LaCu₅P₃ [Cmcm, no. 63] by r2SCAN → bulk modulus 123 GPa
ScZrFe₂RuAl [Cmc2₁, no. 36] by r2SCAN → bulk modulus 136 GPa
ordered Hf₀.₅Ti₀.₅C [P4/mmm, no. 123] by r2SCAN → bulk modulus 247 GPa
Sc₃Mn₄Fe₁₄In₄Sn₁₄ [Amm2, no. 38] by r2SCAN → bulk modulus 98 GPa
BaCa₃Mg₈N₈ [P3̄m1, no. 164] by r2SCAN → bulk modulus 105 GPa
TlPt2Se3 [P-3m1] by r²SCAN+rVV10 → bulk modulus 42 GPa
MoTe₂O₇ [P1̄, no. 2] by r²SCAN+rVV10 → bulk modulus 46 GPa
Ti₅Ge₄ [P6₃/mcm, no. 193] by r2SCAN → bulk modulus 140 GPa
Ti₄Hg₂C₃ [P3̄m1, no. 164] by r2SCAN → bulk modulus 150 GPa
Ca₂Tl₃InN [R3m, no. 160] by r2SCAN → bulk modulus 42 GPa
Ba₆CdNi₂W₃O₁₈ [P3̄m1, no. 164] by r2SCAN → bulk modulus 140 GPa
Hf₉Si₈N₁₆ [P6̄2m, no. 189] by r2SCAN → bulk modulus 173 GPa
LiCu₂BeAlTe₄ [Pnma, no. 62] by r2SCAN → bulk modulus 46 GPa
GdBiO3 [Ama2] by r2SCAN → bulk modulus 57 GPa
La2TiN3 [Immm] by r2SCAN → bulk modulus 148 GPa
LaRhAuSi [Cmcm, no. 63] by PBEsol → bulk modulus 124 GPa
CsTa4Si8N16 [P-6m2] by r²SCAN+rVV10 → bulk modulus 99 GPa
RbScAl₄CSe₆ [F4̄3m, no. 216] by r²SCAN+rVV10 → bulk modulus 74 GPa
Lu₃Hf₂N₄ [P3̄m1, no. 164] by r2SCAN → bulk modulus 190 GPa
Ca₃MoO₆ [R3̄, no. 148] by r²SCAN+U → bulk modulus 117 GPa
Rb4Nb12O19 [I4/mmm] by r2SCAN → bulk modulus 138 GPa
ordered Ta₀.₅Nb₀.₅C [P6₃/mmc, no. 194] by r2SCAN → bulk modulus 324 GPa
Cs3VO4 [Pnma] by r2SCAN → bulk modulus 30 GPa
Rb₃Pd₉Ge₄Si₂ [Cmcm, no. 63] by r2SCAN → bulk modulus 92 GPa
Eu₂HfN₃ [P3̄m1, no. 164] by r2SCAN → bulk modulus 159 GPa
CoRhGa₂ [Fm3̄m, no. 225], non-spin-polarized by r2SCAN → bulk modulus 206 GPa
WOsIr₂ [Pmmn, no. 59] by r2SCAN → bulk modulus 389 GPa
HgMnTeO6 [P312] by r²SCAN+U → bulk modulus 129 GPa
Co₃Ni₂Pt [C2, no. 5] by r2SCAN → bulk modulus 225 GPa
CaMoO₃ [Pnma, no. 62] by r²SCAN+U → bulk modulus 178 GPa
InBH4 [F-43m] by r²SCAN+rVV10 → bulk modulus 19 GPa
ZrO₂ (zirconium oxide) [P3̄m1, no. 164] by r²SCAN+rVV10 → bulk modulus 72 GPa; vs observed: ZrO2 (phase not stated): bulk modulus 212 GPa